{"compound": "AgCu2SbSe4 (211) surface", "space_group": "#82", "method": "r2SCAN meta-GGA", "surface formation energy [J m⁻²]": 0.30}
{"compound": "Mg4HgS5 (10-1) surface", "space_group": "#12", "method": "r2SCAN+rVV10", "surface formation energy [J m⁻²]": 0.56}
{"compound": "barium antimonate (BaSb2O6)", "space_group": "#162", "system": "(11-22) surface", "method": "r2SCAN+rVV10", "surface formation energy [J m⁻²]": 1.08}
{"compound": "Bi3ScSe6", "space_group": "R-3", "system": "(11-20) surface", "method": "r2SCAN+rVV10", "surface formation energy [J m⁻²]": 0.36}
{"compound": "CoNi3Si8 (110) surface", "space_group": "#221", "system": "no spin", "method": "r2SCAN meta-GGA", "surface formation energy [J m⁻²]": 1.51}
{"compound": "V3Mn3Si2 (11-23) surface", "space_group": "#155", "method": "r2SCAN meta-GGA", "surface formation energy [J m⁻²]": 2.22}
{"compound": "B2 HfRh (211) surface", "method": "r2SCAN meta-GGA", "surface formation energy [J m⁻²]": 1.76}
{"compound": "gittinsite (CaZrSi2O7)", "system": "(11-1) surface", "method": "r2SCAN+rVV10", "surface formation energy [J m⁻²]": 1.68}
{"compound": "RbCd4As3 (10-14) surface", "space_group": "#166", "method": "r2SCAN+rVV10", "surface formation energy [J m⁻²]": 0.44}
{"compound": "MAX-phase Ti2GeC (10-11) surface", "method": "r2SCAN meta-GGA", "surface formation energy [J m⁻²]": 2.09}
{"compound": "TiGe2O6", "space_group": "P42/mnm", "system": "(100) surface", "method": "r2SCAN meta-GGA", "surface formation energy [J m⁻²]": 1.04}
{"compound": "CaPbTe2", "space_group": "R-3m", "system": "(10-14) surface", "method": "r2SCAN meta-GGA", "surface formation energy [J m⁻²]": 0.27}